Computed values

Compound	Space group	Case	Functional	Remark	Result
bare TiN(100) surface	-	reaction Ru(C6H6)(chd) → Ru(chd)* + C6H6* (Ru(C6H6)(chd) = (benzene)(1,3-cyclohexadiene)ruthenium) at a full inhibitor layer of butanethiol (bound by BuSH → C4H9S* + ½ H2; 5.6 per nm²), less one molecule per cell,, 1.78 nm² surface unit cell, gas-phase pressure of 10 Pa	transition-state theory on r2SCAN+rVV10	not checked against measurements; from a constrained structure, not a true saddle; its electronic state is in doubt; the final products' energy is unknown; the inhibitors move aside, over an unknown barrier; the reference layer relaxed to a lower form; with estimated vibrations	log10 of the net rate per site in s⁻¹, ignoring competing reactions (150 °C) -45.8; log10 of the net rate per site in s⁻¹, ignoring competing reactions (250 °C) -37.2; log10 of the net rate per site in s⁻¹, ignoring competing reactions (350 °C) -31.4
bulk GaN (P63mc) in which tin occupies 2.78% of the gallium positions (impurity density 1.2×10²¹ cm⁻³)	-	neutral dopants arranged periodically, fixed undoped r2SCAN cell, without spin-orbit interaction	r2SCAN meta-GGA	the same calculation in HSE06 missed its lab check	calculated change in the band gap on doping (between the host-like band edges) -0.122 eV
anatase (titanium dioxide)	-	ruthenium interstitial defect (Ru(i))	r2SCAN with HSE06 band edges	a lower state may be missing; a further charge may be stable	highest stable charge 6 e; lowest stable charge 0.00 e
non-crystalline SiOₓ of composition x = 1.5 (Si44O66 cell)	-	reaction Si-Si + HF → Si-F + H-Si of one molecule with one Si-Si bond, at one 2.37 Å bond picked for a low product, with the attacked Si bonded to 3 O and 1 Si, and the leaving Si to 2 O and 2 Si at angles of 99°, 109° and 117° to the bond	rev-vdW-DF2 on r2SCAN+rVV10 geometries	the same calculation in r2SCAN+rVV10 missed its lab check on reaction energies; the glass is a bond-switching model	reaction energy (from the free gas and the empty glass, negative if favourable) -1.65 eV
monoclinic zirconia	#14	oxygen interstitial (O(i)), charge -1, spin 1/2, about C1 symmetry, nucleus: O with 3 Zr at 2.05 to 2.16 Å, 2.52 Å from the atom with the most spin	r2SCAN on HSE06 geometries	this charge is never the stable one	net spin on the atom (in its Voronoi cell) 0.038 electrons
reaction 11 NiSi2(s) + NiCp2(g) → 12 NiSi(s) + 10 SiC(s) + 5 H2(g)	-	-	optB88-vdW//rev-vdW-DF2	this method missed its lab check, putting depositions too far uphill	electronic reaction energy -10.28 eV; reaction free energy with each gas at 1 bar (200 °C) -12.62 eV; reaction free energy with each gas at 1 bar (300 °C) -12.89 eV; reaction free energy with each gas at 1 bar (400 °C) -13.16 eV
4H-silicon carbide	#186	substitutional aluminum impurity at the silicon site (Al(Si)), 4H structure, h site of the Si sublattice, defect charge -1, scattering by free carriers omitted, mean over directions	PBEsol (partly with r2SCAN force constants) + T-matrix and Boltzmann transport	the same calculation in r2SCAN missed its lab check on dopants that give free carriers; the defect's scattering is probably a little low	lattice thermal conductivity at 300 K (1e17 defects/cm³) 425 W/(m K); lattice thermal conductivity at 300 K (1e18 defects/cm³) 425 W/(m K); lattice thermal conductivity at 300 K (1e19 defects/cm³) 420 W/(m K); lattice thermal conductivity at 300 K (1e20 defects/cm³) 381 W/(m K); lattice thermal conductivity at 300 K (1e21 defects/cm³) 259 W/(m K)
rutile TiO2 supercell (8 formula units) with 1 Zr substituting for Ti	-	P1 structure, (101) film constrained to the MoO2 lattice, directions refer to the ideal rutile cell, single-domain response at fixed strain and 0 K	r2SCAN+rVV10 with PBEsol's Born charges and ε∞	this method missed its lab check; for one orientation of the dopants; the cell is polar, so this may be a frozen ferroelectric's response; undoped rutile TiO2 comes out much too soft	mean static permittivity 151; static permittivity normal to the film 140; static permittivity along a 120; static permittivity along b 150; static permittivity along c 183
clean Mo(110)	-	reaction MoO2(acac)2 → C10H13MoO6* + H* (by C-H scission; MoO2(acac)2 = bis(acetylacetonato)dioxomolybdenum) at a full inhibitor layer of acetic acid (bound by AcOH → C2H3O* + O* + ½ H2; 3.9 per nm²), less one molecule per cell,, A = 1.54 nm² per cell	r2SCAN+rVV10	not checked against measurements	transition-state energy (relative to the separated reactants) -2.59 eV; activation barrier (from the adsorbed state) 1.17 eV; shift of the transition-state energy by the inhibitor (inhibited less uninhibited surface, each at its best site) 3.94 eV
the aqueous cleavage of the Sn-O bond of Sn(OH)3-OSn(OH)3 (a cluster model of SnO2) by HF2⁻	-	1 further explicit water, etchant at 1 mol/L, a path on which the metal first binds the new group	ωB97M-V/SMD//B3LYP-D4	this method missed its lab check; includes the metal's uptake of water; the metal may hold too few waters; with so few waters the separated reactants lie too high, so the etchant seems too reactive; forms with a further bridge, which can be much lower, were left out	Gibbs energy of the reactant complex relative to the separated reactants (25 °C) -23.2 kJ/mol; Gibbs energy of the first transition state relative to the separated reactants (Sn-F forms, 25 °C) -16.8 kJ/mol; Gibbs energy of the first intermediate relative to the separated reactants (with the bond whole and a new group other than water on the metal, 25 °C) -58.4 kJ/mol; Gibbs energy of the second transition state relative to the separated reactants (H transfer, 25 °C) -50.3 kJ/mol; Gibbs energy of the second intermediate relative to the separated reactants (with the bond whole and a new group other than water on the metal, 25 °C) -76.4 kJ/mol; Gibbs energy of the third transition state relative to the separated reactants (Sn-F forms and H transfer, 25 °C) -62.0 kJ/mol
α-cristobalite SiO2(101) with 4.9 Si-H per nm²	-	etch step (*O)3SiH + HF(g) → (*O)3SiF + H2(g) (HF replacing H), simulation cell of 1.63 nm²	HSE06-D3(BJ)//r2SCAN+rVV10	-	lowest unoccupied level of the slab (after the step, with any gaseous product gone, relative to vacuum) -0.63 eV
the aqueous oxidation of the Si-C bond of Si(OH)3-CH2SiH3 (a cluster model of SiC or SiCO) by H2O2	-	3 further explicit waters, etchant at 1 mol/L, multistep oxidation	LC-ωPBE-D3(BJ)/SMD//B3LYP-D4	this method missed its lab check; the change with temperature is unreliable	log10 of the Eyring rate per bond in s⁻¹ (80 °C, 1 mol/L of etchant) -16.1